r2SCAN run on Sc2PtAuGa4 (Amm2) finished: V/N = 17.1 Å3/atom
r2SCAN run on RbO3 (rubidium oxide) (P21) finished: effective electron mass m*e (∥ [101]) = 8.9 m_0, electron effective mass along [010] = 11 m_0, effective electron mass at 14° to the [10−1] direction = 16 m_0
r2SCAN+rVV10 run on intermetallic Ba4In5Bi6 (Cmc21) finished: V/N = 36.5 Å3/atom
r2SCAN run on Zr2W4Zn3C3 (zirconium tungsten zinc carbide) (C2/c) finished: 4d orbital population per Zr atom (occupied states) = 3.1, barycentre of the filled part of the Zr 4d band referenced to the Fermi energy = -2.85 eV, 5d orbital population per W atom (occupied states) = 5.0, barycentre of the filled part of the W 5d band referenced to the Fermi energy = -3.69 eV, 3d orbital population per Zn atom (occupied states) = 9.9, barycentre of the filled part of the Zn 3d band referenced to the Fermi energy = -7.37 eV
r2SCAN run on intermetallic Sc2Ir (Fd-3m) finished: perceptual lightness L* = 79, CIELAB a* = -4, CIELAB b* = 3, C*ab = 4
r2SCAN run on U3Co7B2 (P63/mmc) finished: nearest-neighbour Co–B distance = 2.00 Å, shortest Co–Co distance = 2.45 Å, nearest-neighbour U–Co distance = 2.85 Å
r2SCAN run on intermetallic Sc4PdCu2Zn (R-3m) finished: bulk modulus B = 97 GPa
r2SCAN run on NbV3Ru4 (P4/mmm), 99Ru Mössbauer spectrum finished: average Mössbauer isomer shift (IS) referenced to ruthenium metal = 0.09 mm/s